| compound | case | functional | remark | result |
|---|---|---|---|---|
| bare C54-TiSi2(001) | Br atom (bonded to Ti, and to Ti of the surface; Br-Ti 2.87 Å, Br-surface Ti 2.71 Å; one of 2 alike) of intact adsorbed TiBr4, coverage 0.64 per nm² | PBEsol ΔSCF on r2SCAN+rVV10 geometries | its lab check passed, but had no case like this; the thin slab distorts; the surface is metastable, as it has a lower form; partly dissociated, with a bond stretched by over 18% | Br 3d5/2 binding energy (referenced to the Fermi level, calibrated to one measured line) 69.04 eV |
| bare β-Si3N4(10-10) | Br atom (bonded to H, and to Si of the surface) of intact adsorbed HBr, coverage 0.76 per nm² | r2SCAN ΔSCF on r2SCAN+rVV10 geometries | its lab check passed, but had no case like this; at best metastable, as a reacted form is lower; less sure, as electrons probably drifted into a level that the hole pulls down | Br 3d5/2 BE (vs. E_vac of the adsorbate-free surface, one-point calibration to experiment) 77.98 eV |